{"formula": "AgBa2Cd3", "sg": "R-3m", "xc": "N12", "mean atomic volume [Å³ per atom]": 29}
{"formula": "Al2GaInO6", "sg": "Cm", "xc": "GGA-PBEsol", "direction-averaged optical dielectric constant": 3.772, "directionally averaged long-wavelength refractive index": 1.942}
{"formula": "Na2S4SnSr", "sg": "I-42m", "xc": "TASK", "direction-averaged hole mass mh (harmonic mean) [m_0]": 1.012}
{"formula": "Al4Ga2InP7", "sg": "Cm", "xc": "PET-OMat-S (machine-learned potential)", "mean atomic volume [Å³ per atom]": 22}
{"formula": "CdMg2Zr2", "sg": "I4/mmm", "xc": "MACE-MPA-0 (machine-learned potential)", "Hill shear modulus [GPa]": 28.30, "Hill-averaged Young's modulus [GPa]": 73.64, "elastic stiffness constant C11 [GPa]": 97.15, "elastic stiffness constant C12 [GPa]": 43.60, "elastic stiffness constant C13 [GPa]": 53.53, "elastic stiffness constant C33 [GPa]": 66.70}
{"formula": "Nb4SSe7", "sg": "P3m1", "xc": "rVV10", "formation energy from the elements [eV atom⁻¹]": -0.8}
{"formula": "Al2Co3Ga", "sg": "P4/mmm", "xc": "r2SCAN-L", "mean atomic volume [Å³ per atom]": 11}
{"formula": "Rb2NaRhF6", "sg": "Fm-3m", "case": "on the lattice of K2NaRhF6", "xc": "LDA", "electron band mass [m_0]": 1.75}
{"formula": "ZrSn6", "sg": "Fm-3m", "xc": "HSE", "remark": "doubtful: it includes the strain energy of another functional's geometry", "formation energy from the elements [eV atom⁻¹]": 0.0}
{"formula": "full-Heusler AlCo2Mn", "case": "+2.4% biaxial strain in the (111) plane", "xc": "HSE", "remark": "doubtful; without LO-TO splitting", "highest Γ-point phonon frequency [cm⁻¹]": 292}
{"formula": "Cl2INa", "sg": "P6_3/mmc", "xc": "optB88-vdW", "mean atomic volume [Å³ per atom]": 32}
{"formula": "HfO8P2Sr", "sg": "P-3m1", "xc": "DD-r2SCANH", "computed band gap [eV]": 8.0}